Calculated properties

Formula & Symmetry & System & Method & Relative volume change [%] \\
\hline
COS & R3m & at 3 GPa & HSE06+D3 & -23.78 \\
AlBN2 & P3m1 & at 4 GPa & r2SCAN meta-GGA & -1.490 \\
Si3C & P3m1 & at 3 GPa & r2SCAN meta-GGA & -2.453 \\
BaSbAsO6 & P312 & at 4 GPa & HSE06 hybrid DFT & -3.570 \\
PtPdSi4 & P4/mmm & at 5 GPa & r2SCAN meta-GGA & -2.992 \\
rubidium cadmium bismuth iodide RbCdBiI6 & P312 & at 6 GPa & r2SCAN meta-GGA & -22.60 \\
ZrHfN2O & I4mm & at 3 GPa & r2SCAN meta-GGA & -1.784 \\
tin lead silicide Sn2PbSi & P3m1 & at 1.5 GPa & r2SCAN meta-GGA & -3.075 \\